{"formula": "rhombohedral Sn2TeI2", "sg": "No. 166", "xc": "HSE06 hybrid DFT", "calculated band-gap energy [eV]": 1.2}